DFT results

Formula & Symmetry & System & Method & Lowest optical phonon at the zone centre (negative if imaginary) [cm⁻¹] \\
\hline
triclinic CaGe$_2$O$_5$ & P-1 & ε$_{biax}$ = +2% in the (100) plane & rigid-ion Morse (force field) & 81.92 \\